DFT results

gaseous InCl2(hmds), name: (bis(trimethylsilyl)amido)dichloroindium; ωB97M-V//ωB97X-D3(BJ); N 2p character of the vertically ionized orbital: 66 %; C 2p character of the vertically ionized orbital: 22 %; √⟨r²⟩ of the orbital emptied upon vertical ionization: 2.0 Å